First-principles data

## IrSi in Pnma, bound Ar–vacancy pair, with the vacancy on the Si site,, Ar with 6 Ir and 2 Si neighbors
r²SCAN+rVV10 on rescaled r²SCAN geometries results
remark: not checked against measurements; the small cell strains the interstitial, raising its energy
binding energy of interstitial Ar to the vacancy (positive if they attract, without zero-point energy): 3.50 eV
binding energy of interstitial Ar to the vacancy (positive if they attract, with zero-point energy from r2SCAN): 3.50 eV